VSbO3 (space group R-3)
functional: r2SCAN+rVV10
remark: the magnetic order is undecided
largest site-resolved magnetic moment: 1.42 μ_B
J_s: 0.00 T

tetragonal Ti6GaSbH2 (space group I4/mmm)
functional: r2SCAN meta-GGA
largest site-resolved magnetic moment: 0.40 μ_B
J_s: 0.00 T
magnitude of the spin polarization at the Fermi level: 0.00 %
lowest energy among non-FM spin configurations, referenced to FM: -14.8 meV per magnetic atom

orthorhombic NaGdTi2O6 (space group Cmcm)
functional: r2SCAN meta-GGA
largest site-resolved magnetic moment: 6.90 μ_B
J_s: 0.00 T
lowest energy among non-FM spin configurations, referenced to FM: -1 meV per magnetic atom

hexagonal BaVO3 (space group P6_3/mmc)
functional: r2SCAN meta-GGA
largest site-resolved magnetic moment: 0.84 μ_B
J_s: 0.18 T
magnitude of the spin polarization at the Fermi level: 100 %
lowest energy among non-FM spin configurations, referenced to FM: 33 meV per magnetic atom

triclinic Sr2CoSbO6 (space group P-1)
functional: r2SCAN+U
largest site-resolved magnetic moment: 2.98 μ_B
J_s: 0.00 T
lowest energy among non-FM spin configurations, referenced to FM: -51 meV per magnetic atom

tetragonal KNaFeGeO4 (space group I-4)
functional: r2SCAN+U
remark: the magnetic order is undecided
largest site-resolved magnetic moment: 3.38 μ_B
J_s: 0.42 T
lowest energy among non-FM spin configurations, referenced to FM: 0.0 meV per magnetic atom

trigonal CoNi2 (space group P-3m1)
functional: r2SCAN meta-GGA
largest site-resolved magnetic moment: 1.99 μ_B
J_s: 1.21 T
magnitude of the spin polarization at the Fermi level: 72 %
lowest energy among non-FM spin configurations, referenced to FM: 29 meV per magnetic atom

rhombohedral Be2Mn3O8 (space group R-3m)
functional: r2SCAN+U
largest site-resolved magnetic moment: 2.57 μ_B
J_s: 0.00 T
lowest energy among non-FM spin configurations, referenced to FM: -6 meV per magnetic atom

A15 Nb3Au
functional: r2SCAN meta-GGA
remark: the magnetic order is undecided
largest site-resolved magnetic moment: 0.14 μ_B
J_s: 0.11 T
magnitude of the spin polarization at the Fermi level: 14 %
lowest energy among non-FM spin configurations, referenced to FM: 2 meV per magnetic atom

rhombohedral Fe6Co (space group R-3m)
functional: r2SCAN meta-GGA
largest site-resolved magnetic moment: 2.88 μ_B
J_s: 2.53 T
magnitude of the spin polarization at the Fermi level: 60 %
lowest energy among non-FM spin configurations, referenced to FM: 160 meV per magnetic atom

tetragonal iron(III) antimonate (space group I4_1md)
functional: r2SCAN+U
largest site-resolved magnetic moment: 4.00 μ_B
J_s: 0.00 T
lowest energy among non-FM spin configurations, referenced to FM: -102 meV per magnetic atom

trigonal La2BiFe3O9 (space group P3c1)
functional: r2SCAN+U
largest site-resolved magnetic moment: 3.93 μ_B
J_s: 0.00 T
lowest energy among non-FM spin configurations, referenced to FM: -238 meV per magnetic atom